Calculated properties

| Compound | Symmetry | System | Theory | Remark | Result |
|---|---|---|---|---|---|
| hydroxylated (0001) surface of α-Al2O3 with a bridging OH density of 15.3 nm⁻² | - | surface O atom (bonded to H and 2 Al, and to Sn of the adsorbate; donating 2 H bonds to O; level with the adsorbate-free surface's top heavy atom) beside intact adsorbed SnCl2, areal coverage of 0.73 per square nanometer | r2SCAN ΔSCF on r2SCAN+rVV10 geometries | its lab check passed, but had no case like this | BE(O 1s) relative to E_vac of the surface prior to adsorption (single-line experimental calibration) 536.13 eV; O 1s chemical shift referenced to the substrate's own O 1s line 1.89 eV; O 1s BE shift from the substrate line (initial-state part only) 1.65 eV; relaxation contribution to the O 1s chemical shift with respect to the substrate peak 0.24 eV |
| aqueous [Sn(NH2OH)(H2O)4]²⁺ ion | - | roughly square pyramidal, singlet, ligand bound by 1 O on N, protonated at amine N; ligand, in any protonation state: hydroxylamine | B3LYP-D4/C-PCM with 12 explicit outer waters | - | mean bond length from Sn to the ligand's O on N 2.237 Å; average Sn–OH₂ bond length 2.536 Å; number of solute–outer water hydrogen bonds with the solute as donor 9; number of H-bonds accepted by the solute from the outer waters 2 |
| hydroxylated bixbyite In2O3(111), with 3.4 bridging OH per nm² | - | reaction OH* + HCOOH → O2CH* + H2O (surface group's replacement), 1.78 nm² cell | HSE06-D3(BJ)//r2SCAN+rVV10 | not checked against measurements | E(separated products, best site found) − E(separated reactants) -1.03 eV |
| the reaction HfCpNCl* → HfCpN* + Cl* on Hf/N-terminated HfN(100) | - | - | r2SCAN+rVV10//rev-vdW-DF2 | this method puts whole depositions too far uphill | reaction energy E_rxn, non-interacting separate adsorbates 0.28 eV |
| HfSiO4 | I41/amd | Si on Hf's site next to a vacancy of Hf, charge -4, C2 symmetry, local vibrational mode: the highest of 3 found about its light atoms, in a phonon gap | r²SCAN | - | fractional contribution of the defect's silicon atom to the kinetic energy of the mode 0.25; normalised kinetic energy distribution (KED) weight of the Si atom contributing more to the mode out of 2 nearby 0.15; fraction of the mode's kinetic energy on a nearby Si atom (smaller contribution of 2 such atoms) 0.15; mode kinetic energy fraction on O at 1.59 Å from the defect Si atom (higher value of 2 such neighbors) 0.11; fraction of the mode's kinetic energy on an O atom 1.59 Å from the defect's Si (smaller fraction of 2 such atoms) 0.11; mode kinetic energy fraction on O at 1.67 Å from the defect Si atom (higher value of 2 such neighbors) 0.03 |
| the aqueous cleavage of the Si-N bond of Si(OSiH3)3-NHSiH3 (a cluster model of silicon oxynitride) by two HF | - | 3 further explicit waters, etchant at 1 mol/L, its parts already together, associative path | ωB97M-V/SMD//B3LYP-D4 | this method missed its lab check; ωB97M-V's Si-N barriers are far below those from measured etch rates | gas-phase electronic contribution to the activation free energy at 25 °C 1.1 kJ/mol; continuum solvation correction ΔΔG_solv to the free-energy barrier at 25 °C -27.4 kJ/mol; ΔZPE term of the free-energy barrier ΔG‡ at 25 °C 12.4 kJ/mol; thermal enthalpy contribution to the Gibbs free energy of activation at 25 °C -0.9 kJ/mol; entropy correction (-TΔS) to the Gibbs activation energy at 25 °C 61.4 kJ/mol |
| C-type yttrium(III) oxide | - | Sb dopant on an Y site (Sb_Y), at the Y site with 6 O neighbors (average distance 2.28 Å), spin moment 0 μB in the 0 charge state and 1 μB in the -1 charge state, with the 0 charge state in a metastable structure | DD-r2SCAN | one charge is never the lowest (negative U) | transition level ε(0/-) measured from the VBM 5.23 eV; transition level ε(0/-) measured down from the CBM 1.59 eV |
| splitting of surface-bound SiH2Cl2 into surface-bound SiHCl2 and H on the Co/Si-terminated (100) face of CoSi already carrying 4.3 PF3 adsorbates per square nanometer | - | simulation cell of 1.17 nm² in the surface plane | harmonic transition-state theory on RPBE//rev-vdW-DF2 | the reactant is unbound in this method, so this means little | log10 of the forward rate constant in s⁻¹ at 200 °C 10.2; log10 of the forward rate constant in s⁻¹ at 300 °C 10.7; log10 of the forward rate constant in s⁻¹ at 400 °C 11.0 |
| clean β-Si3N4(0001) slab | - | Ti atom (in C6H18N3Ti; bonded to 3 N, and to 3 N of the surface) of reacted Ti(NMe2)4 (split into C6H18N3Ti (on N and Si) and C2H6N (on Si)), areal coverage of 0.67 per square nanometer | r2SCAN ΔSCF on r2SCAN+rVV10 geometries | not checked against measurements; the surface is metastable, as it has a lower form; other products may be lower; less sure, as electrons probably drifted into a level that the hole pulls down; less sure for a transition metal in a compound | core-level Ti 2p3/2 binding-energy shift (relative to Ti bonded to 4 N in gaseous Ti(NMe2)4) 1.74 eV; final-state (screening) part of the Ti 2p3/2 shift (relative to Ti bonded to 4 N in gaseous Ti(NMe2)4) -1.76 eV |
| 3C-silicon carbide | - | interstitial Pt (Pt_i), defect charge of +2 | HSE | from a small supercell, whose images affect the defect strongly | Pt–Si distance (3rd nearest Si atom) 2.46 Å; Pt–Si bond-stretching force constant k (3rd closest Si atom) 6.4 eV/Å²; Pt–C distance (4th nearest C atom) 2.46 Å; Pt–C stretching force constant for the 4th nearest C atom 3.3 eV/Å² |
| clean C54-TiSi2(001) | - | surface Si atom (bonded to 3 Si and 4 Ti, and to Al of the adsorbate; 0.5 Å below the adsorbate-free surface's top heavy atom) beside reacted AlMeCl2 (inserted into a surface bond), areal coverage of 0.64 per square nanometer | r2SCAN on r2SCAN+rVV10 geometries | the thin slab distorts; the surface is metastable, as it has a lower form; other products may be lower | ground-state Bader charge of Si -0.92 e; net Bader charge of the core-ionized silicon atom, core-hole charge included -1.84 e |
| extra hydrogen atom in an interstitial position near the (001) Si/SiO2 boundary (atomistic model 2) | - | 0.1 Å into the Si from interface 1, bonded to 2 Si at charge +1, bonded to 1 Si at charge -1 | HSE | one site in one model; includes a wider rearrangement of the stack; its rebonding leaves an atom further out short of a bond; its depth differs with its charge; this method missed its lab check | trap energy E_T − E_V for the +1/-1 transition, referenced to the Si valence band 0.75 eV; trap level depth E_c − E_t for the +1/-1 transition, relative to E_c of silicon 0.37 eV; thermodynamic transition level ε(+1/-1) relative to the valence band maximum of amorphous SiO2 4.52 eV; trap depth below the conduction band of amorphous SiO2, +1/-1 transition 2.96 eV |